Computed values

We ran CCSD(T)//PBE0-D3(BJ) on the gas-phase reaction Ru(CO)4(PH3) → Ru(CO)4 + PH3 and found that its bond dissociation energy at 298 K (as an enthalpy) is 120.1 kJ/mol.

When the gas-phase reaction Mg(vinyl)Cl → MgCl + vinyl is calculated with PBE0-D3(BJ) (remark: not checked against measurements), the bond dissociation energy at 298 K (as an enthalpy) is 280.3 kJ/mol and the entropy of reaction, ΔS_rxn (T = 298 K, P = 1 bar) is 148 J/(mol K).

When the gas-phase reaction SnH3Me → SnH3 + Me is calculated with r2SCAN-D4//PBE0-D3(BJ), the bond dissociation energy at 298 K (as an enthalpy) is 262.9 kJ/mol.

When the gas-phase reaction SrCp2 → SrCp + Cp is calculated with PBE0-D3(BJ) (remark: not checked against measurements), the bond dissociation energy at 298 K (as an enthalpy) is 364.1 kJ/mol and the entropy of reaction, ΔS_rxn (T = 298 K, P = 1 bar) is 173 J/(mol K).

When the gas-phase reaction ZnCl(NEt2) → Zn(NEt2) + Cl is calculated with ωB97M-V//PBE0-D3(BJ), the bond dissociation energy at 298 K (as an enthalpy) is 456.9 kJ/mol, the free energy change ΔG for the reaction at 298 K, 1 bar is 416 kJ/mol, the free energy change ΔG for the reaction at 500 K, 1 bar is 387 kJ/mol and the free energy change ΔG for the reaction at 700 K, 1 bar is 358 kJ/mol.

When the gas-phase reaction AsH2(tBu) → AsH(tBu) + H is calculated with r2SCAN-D4//PBE0-D3(BJ), the bond dissociation energy at 298 K (as an enthalpy) is 301.2 kJ/mol.

When the gas-phase reaction ZnCl(dmae) → ZnCl + dmae (dmae: 2-dimethylaminoethoxo) is calculated with ωB97M(2)//PBE0-D3(BJ) (remark: not checked against measurements), the bond dissociation energy at 298 K (as an enthalpy) is 425.0 kJ/mol.

We ran ωB97M-V//PBE0-D3(BJ) on the gas-phase reaction BH2(NEt2) → BH2 + NEt2 (remark: not checked against measurements) and found that its bond dissociation energy at 298 K (as an enthalpy) is 552.1 kJ/mol, its free energy change ΔG for the reaction at 298 K, 1 bar is 499 kJ/mol, its free energy change ΔG for the reaction at 500 K, 1 bar is 463 kJ/mol and its free energy change ΔG for the reaction at 700 K, 1 bar is 427 kJ/mol.

When the gas-phase reaction GaH3(py) → GaH3 + pyridine (py: pyridine) is calculated with CCSD(T)//PBE0-D3(BJ), the bond dissociation energy at 298 K (as an enthalpy) is 97.0 kJ/mol.

When the gas-phase reaction TaCl3(OH)2 → TaCl3(OH) + OH is calculated with ωB97M-V//PBE0-D3(BJ) (remark: not checked against measurements), the bond dissociation energy at 298 K (as an enthalpy) is 428.9 kJ/mol, the free energy change ΔG for the reaction at 298 K, 1 bar is 379 kJ/mol, the free energy change ΔG for the reaction at 500 K, 1 bar is 346 kJ/mol and the free energy change ΔG for the reaction at 700 K, 1 bar is 313 kJ/mol.

When the gas-phase reaction Mo(NtBu)2H2 → Mo(NtBu)2H + H is calculated with r2SCAN-D4//PBE0-D3(BJ) (remark: not checked against measurements), the bond dissociation energy at 298 K (as an enthalpy) is 300.0 kJ/mol.

When the gas-phase reaction B(iPr)3 → B(iPr)2 + iPr is calculated with CCSD(T)//PBE0-D3(BJ) (remark: not checked against measurements), the bond dissociation energy at 298 K (as an enthalpy) is 402.6 kJ/mol.

When the gas-phase reaction WCl4(NH2)2 → WCl3(NH2)2 + Cl is calculated with r2SCAN-D4//PBE0-D3(BJ), the bond dissociation energy at 298 K (as an enthalpy) is 232.2 kJ/mol.

We ran ωB97M-V//PBE0-D3(BJ) in PySCF on the gas-phase reaction Ni(allyl)(hfac) → Ni(hfac) + allyl (hfac: hexafluoroacetylacetonato) (remark: not checked against measurements; unsure, as CCSD(T) disagrees) and found that its bond dissociation energy at 298 K (as an enthalpy) is 224.6 kJ/mol.

We ran CCSD(T)//PBE0-D3(BJ) on the gas-phase reaction AgCl(thf) → AgCl + THF (thf: tetrahydrofuran) (remark: not checked against measurements) and found that its bond dissociation energy at 298 K (as an enthalpy) is 101.6 kJ/mol.

We ran ωB97M(2)//PBE0-D3(BJ) on the gas-phase reaction SeHI → SeH + I (remark: spin-orbit coupling is treated only roughly) and found that its bond dissociation energy at 298 K (as an enthalpy) is 168.3 kJ/mol.

When the gas-phase reaction SnMe3(CH2SiMe3) → SnMe3 + CH2SiMe3 is calculated with ωB97M-V//PBE0-D3(BJ), the bond dissociation energy at 298 K (as an enthalpy) is 297.3 kJ/mol, the free energy change ΔG for the reaction at 298 K, 1 bar is 238 kJ/mol, the free energy change ΔG for the reaction at 500 K, 1 bar is 197 kJ/mol and the free energy change ΔG for the reaction at 700 K, 1 bar is 156 kJ/mol.

We ran r2SCAN-D4//PBE0-D3(BJ) on the gas-phase reaction BiMe2 → BiMe + Me (remark: not checked against measurements) and found that its bond dissociation energy at 298 K (as an enthalpy) is 150.4 kJ/mol.

We ran CCSD(T)//PBE0-D3(BJ) on the gas-phase reaction Cu(acac)(OH2) → Cu(acac) + H2O (acac: acetylacetonato) and found that its bond dissociation energy at 298 K (as an enthalpy) is 70.0 kJ/mol.

When the gas-phase reaction ZnHI → ZnH + I is calculated with CCSD(T)//PBE0-D3(BJ), the bond dissociation energy at 298 K (as an enthalpy) is 339.4 kJ/mol.

We ran ωB97M-V//PBE0-D3(BJ) on the gas-phase reaction BMe2(NH2) → BMe2 + NH2 (remark: not checked against measurements) and found that its bond dissociation energy at 298 K (as an enthalpy) is 575.2 kJ/mol, its free energy change ΔG for the reaction at 298 K, 1 bar is 522 kJ/mol, its free energy change ΔG for the reaction at 500 K, 1 bar is 485 kJ/mol and its free energy change ΔG for the reaction at 700 K, 1 bar is 448 kJ/mol.

When the gas-phase reaction AsMe2(OiPr) → AsMe2 + OiPr is calculated with ωB97M(2)//PBE0-D3(BJ) (remark: not checked against measurements), the bond dissociation energy at 298 K (as an enthalpy) is 315.9 kJ/mol.

We ran ωB97M-V//PBE0-D3(BJ) on the gas-phase reaction YCp2(NHMe) → YCp2 + NHMe (remark: not checked against measurements) and found that its bond dissociation energy at 298 K (as an enthalpy) is 391.6 kJ/mol, its free energy change ΔG for the reaction at 298 K, 1 bar is 337 kJ/mol, its free energy change ΔG for the reaction at 500 K, 1 bar is 298 kJ/mol and its free energy change ΔG for the reaction at 700 K, 1 bar is 261 kJ/mol.

When the gas-phase reaction MgCpEt → MgCp + Et is calculated with r2SCAN-D4//PBE0-D3(BJ) (remark: not checked against measurements), the bond dissociation energy at 298 K (as an enthalpy) is 210.8 kJ/mol.

We ran ωB97M(2)//PBE0-D3(BJ) on the gas-phase reaction Mg(acac)2(C2H4) → Mg(acac)2 + C2H4 (acac: acetylacetonato) (remark: not checked against measurements; a ligand is only loosely held) and found that its bond dissociation energy at 298 K (as an enthalpy) is 12.0 kJ/mol.

When the gas-phase reaction PbCl4 → PbCl3 + Cl is calculated with PBE0-D3(BJ), the bond dissociation energy at 298 K (as an enthalpy) is 242.8 kJ/mol and the entropy of reaction, ΔS_rxn (T = 298 K, P = 1 bar) is 150 J/(mol K).

We ran ωB97M(2)//PBE0-D3(BJ) on the gas-phase reaction Mo(vinyl)F5 → MoF5 + vinyl (remark: not checked against measurements) and found that its bond dissociation energy at 298 K (as an enthalpy) is 142.5 kJ/mol.

We ran r2SCAN-D4//PBE0-D3(BJ) on the gas-phase reaction SeMeF → SeMe + F and found that its bond dissociation energy at 298 K (as an enthalpy) is 335.9 kJ/mol.

When the gas-phase reaction AuMe3(SMe2) → AuMe3 + Me2S is calculated with ωB97M-V//PBE0-D3(BJ) (remark: this method missed its lab check), the bond dissociation energy at 298 K (as an enthalpy) is 118.3 kJ/mol, the free energy change ΔG for the reaction at 298 K, 1 bar is 66 kJ/mol, the free energy change ΔG for the reaction at 500 K, 1 bar is 31 kJ/mol and the free energy change ΔG for the reaction at 700 K, 1 bar is -3 kJ/mol.

When the gas-phase reaction MnCp(CO)2(PEt3) → MnCp(CO)2 + PEt3 is calculated with ωB97M-V//PBE0-D3(BJ) (remark: this method missed its lab check; unsure, as CCSD(T) disagrees; a ground state's spin is unsure), the bond dissociation energy at 298 K (as an enthalpy) is 197.2 kJ/mol, the free energy change ΔG for the reaction at 298 K, 1 bar is 129 kJ/mol, the free energy change ΔG for the reaction at 500 K, 1 bar is 81 kJ/mol and the free energy change ΔG for the reaction at 700 K, 1 bar is 34 kJ/mol.

When the gas-phase reaction TaCl(NMe2)4 → Ta(NMe2)4 + Cl is calculated with ωB97M-V//PBE0-D3(BJ), the bond dissociation energy at 298 K (as an enthalpy) is 414.2 kJ/mol, the free energy change ΔG for the reaction at 298 K, 1 bar is 373 kJ/mol, the free energy change ΔG for the reaction at 500 K, 1 bar is 346 kJ/mol and the free energy change ΔG for the reaction at 700 K, 1 bar is 319 kJ/mol.

We ran CCSD(T)//PBE0-D3(BJ) on the gas-phase reaction WF5(OSiMe3) → WF5 + OSiMe3 (remark: not checked against measurements) and found that its bond dissociation energy at 298 K (as an enthalpy) is 466.2 kJ/mol.